Simulation summary

Task: estimate the HSE06 result for the H interstitial in hafnium(IV) oxide (Pca2<sub>1</sub>) (total magnetic moment 1 μB for q = 0 and 0 μB for q = -1, metastable configuration at q = 0) (remark: one charge is never the lowest (negative U); such energies were too low in their lab check).
Answer: photon energy of vertical emission on electron capture at charge 0, if radiative 1.01 eV, vertical absorption energy for exciting an electron from the defect at charge -1 to the conduction band 5.33 eV, E<sub>em</sub> for hole capture at q = -1 (vertical, if radiative) 0.75 eV and vertical photoionisation energy for hole release from charge state 0 5.08 eV